When aqueous [Pt(NH3)3(OH)]⁺ (square planar, singlet) is calculated with ωB97M-V/SMD//B3LYP-D4 with 12 explicit outer waters, the net IAO charge on the outer-sphere waters is 0.03 e.